DFT results

We ran TASK on substitutional N on an O site near the amorphous SiO2/amorphous InGaZnO4 interface (6.5 Å deep in a-InGaZnO4, measured from interface 1) (remark: one site in one model; a metastable level in HSE06; the glass itself may hold the carrier; includes a wider rearrangement of the stack; an unsure charge correction; the same calculation in HSE06 missed its lab check) and found that its transition level above valence band of amorphous InGaZnO4 (+4/+3) is 2.19 eV and its transition level above valence band of amorphous InGaZnO4 (+3/+2) is 0.85 eV. When substitutional Mg on an Al site near the amorphous Al2O3/amorphous InGaZnO4 interface (distance to interface 2 = 0.5 Å, in a-Al2O3, O coordination number 4) is calculated with TASK (remark: one site in one model; the glass itself may hold the carrier; involves a charge at which the stack's own anions bond to each other; the same calculation in HSE06 missed its lab check), the transition level above valence band of amorphous InGaZnO4 (+1/-1) is 0.15 eV.